DFT results

Calculations on Mo3Fe3Al2C2 (space group P-4m2, no. 115) (at 8 GPa) with LAK yield a density of states N(E) averaged over approximately EF ± 0.2 eV of 0.540 states/eV per atom, a degree of spin polarisation around EF of -32.19 % and a maximum local spin moment of 2.599 μ_B. With PBE, we obtain for VZn2Ge (space group P4/mmm, no. 123) a density of states N(E) averaged over approximately EF ± 0.2 eV of 0.880 states/eV per atom, an average vF of 2.843 10⁵ m/s, a degree of spin polarisation around EF of 58.49 % and a maximum local spin moment of 0.867 μ_B. Calculations on a 2D sheet of NbSnSe4 with r²SCAN yield a density of states N(E) averaged over approximately EF ± 0.2 eV of 0.409 states/eV per atom. Calculations on In4Sb3N (space group P-43m, no. 215) with PBE yield a density of states N(E) averaged over approximately EF ± 0.2 eV of 0.377 states/eV per atom. Calculations on beta-brass (ZnCu) (space group Pm-3m, no. 221) with PBEsol yield a density of states N(E) averaged over approximately EF ± 0.2 eV of 0.247 states/eV per atom and an average vF of 12.85 10⁵ m/s. Calculations on In2GaSb3 (space group P3m1, no. 156) (-3% uniaxial strain along [0001]) with PBEsol yield a density of states N(E) averaged over approximately EF ± 0.2 eV of 0.041 states/eV per atom, an energy relative to the unstrained structure of 6.889 meV per atom and a σ_uniaxial (tensile > 0) of -2.189 GPa. Calculations on Sb2B3N5 (space group R3m) (-2% uniaxial strain along [0001]) with PBEsol yield a density of states N(E) averaged over approximately EF ± 0.2 eV of 0.249 states/eV per atom, an energy relative to the unstrained structure of 4.595 meV per atom and a σ_uniaxial (tensile > 0) of -8.432 GPa. Calculations on InBP2 (space group P-4m2, no. 115) (+4.5% biaxial strain in the (001) plane) with optB86b-vdW yield a density of states N(E) averaged over approximately EF ± 0.2 eV of 0.067 states/eV per atom. With r²SCAN, we obtain for MnSiSb2 (space group P3m1, no. 156) (+1.5% biaxial strain in the (0001) plane) a density of states N(E) averaged over approximately EF ± 0.2 eV of 0.371 states/eV per atom, an average vF of 5.208 10⁵ m/s, a degree of spin polarisation around EF of -26.82 % and a maximum local spin moment of 3.852 μ_B. With PBE, we obtain for FeCo2Ni (space group P4/mmm, no. 123) (-0.5% biaxial strain in the (100) plane) a density of states N(E) averaged over approximately EF ± 0.2 eV of 0.890 states/eV per atom, an average vF of 3.091 10⁵ m/s, a degree of spin polarisation around EF of -57.72 % and a maximum local spin moment of 2.629 μ_B. Calculations on RuCoAl2 (space group P4/mmm, no. 123) (at 9 GPa) with PBE yield a density of states N(E) averaged over approximately EF ± 0.2 eV of 0.532 states/eV per atom and an average vF of 4.083 10⁵ m/s. Calculations on TaWS2Se2 (space group P3m1) with r²SCAN+rVV10 yield a density of states N(E) averaged over approximately EF ± 0.2 eV of 0.403 states/eV per atom.